a C dangling bond back-bonded to three Si atoms near the interface of SiO2 on the polar (0001) and (000-1) faces of 4H-SiC (C-face (000-1) 4H-SiC under study at interface 2 with SiO2, defect depth 1.0 Å in the 4H-SiC) was studied in HSE06 hybrid DFT (remark: one site in one model; this method failed its lab check), where its E_vert(0 → -1) − E_V in 4H-SiC equals 2.37 eV, its E_relax after vertical transition (0 → -1) equals 0.61 eV, its E_vert(-1 → 0) − E_V in 4H-SiC equals 1.16 eV, its E_relax after vertical transition (-1 → 0) equals 0.61 eV and its configuration-coordinate difference ΔQ between the 0 and -1 charge states equals 1.3 amu^½ Å.